Calculated properties

formula  space group  case  functional  result
SnAl₂CdN₄  Pc  -  r²SCAN+rVV10  shear modulus μ 86 GPa; Young's modulus of elasticity 222 GPa
AsN  P6₃mc  -  r²SCAN+rVV10  density 4.37 g/cc; signed distance to the hull of all other phases (positive above) 603 meV per atom; E_coh 3.34 eV atom⁻¹
Pd₄Sb(112̄) slab  P1̄  -  r2SCAN  vacuum work function 4.86 eV
GaRbS₂  C2/c  Zn substitutional on Ga  r²SCAN+rVV10  room-temperature linewidth of the acceptor emission band 0.52 eV